Simulation summary

Crystal; Space group; Functional; Plasma frequency [eV]; Rms Fermi velocity [×10⁵ m/s]; Resistivity times mean free path [×10⁻¹⁶ Ω m²]; Lowest plasma frequency [eV]; Highest plasma frequency [eV]; Resistivity times mean free path along best axis [×10⁻¹⁶ Ω m²]
In2 Mg8 Ni1; Immm, orthorhombic; r²SCAN; 5.34; 8.05; 14.9; 5.20; 5.45; 14.4
Ba2 Eu1 Np1 O6; P-1, triclinic; r2SCAN+U; 0.30; 0.27; 158; 0.13; 0.38; 99.4
Cs1 Mn4 S8; R-3m, rhombohedral; r2SCAN+rVV10; 1.43; 2.66; 69.2; 0.30; 1.74; 47.0
Ir1 La2 Mg4 Ni1; Amm2, orthorhombic; r²SCAN; 2.98; 3.46; 20.8; 2.12; 3.65; 14.9
Mg1 Pd5 Sc4; P4/mmm, tetragonal; r²SCAN; 5.45; 6.30; 10.9; 4.97; 5.68; 10.2
Hf2 Pt2 Y1; I4/mmm, tetragonal; r²SCAN; 4.02; 4.65; 14.9; 3.82; 4.38; 12.3
Ba1 Ge4 Pd4; I4/m, tetragonal; r²SCAN; 3.14; 4.96; 26.9; 2.72; 3.33; 24.8
Ge1 Ir4 Ti1 Zn2; P4/mmm, tetragonal; r²SCAN; 3.47; 4.92; 22.6; 2.80; 4.53; 12.6